Simulation summary

r2SCAN gives F$_{5}$SnV (Immm, orthorhombic) (FM) a total magnetic moment per atom of 0.29 Bohr magnetons per atom.
HSE06 gives cubic V3GaC (vanadium gallium carbide) (Pm-3m, no. 221) a total magnetic moment per atom of 1.05 Bohr magnetons per atom.
PBEsol+SOC gives Co$_{3}$Sr (R$\bar{3}$m, rhombohedral) a total magnetic moment per atom of 1.01 Bohr magnetons per atom.
PBEsol gives Ba$_{2}$RuS$_{6}$Sr (I4/m, tetragonal) a total magnetic moment per atom of 0.06 Bohr magnetons per atom.
BEEF-vdW gives iron monostannide (C2/m, monoclinic) (AFM stacking of FM (010) layers) a total magnetic moment per atom of 0.00 Bohr magnetons per atom.
PBEsol+U gives EuRh2 (Fd-3m) a total magnetic moment per atom of 2.20 Bohr magnetons per atom.
TM predicts that CuO$_{8}$SiZn$_{5}$ (Immm, orthorhombic) has a total magnetic moment per atom of 0.07 Bohr magnetons per atom.
LDA gives Al$_{4}$MnPd$_{2}$ (R$\bar{3}$m, rhombohedral) (FM) a total magnetic moment per atom of 0.25 Bohr magnetons per atom.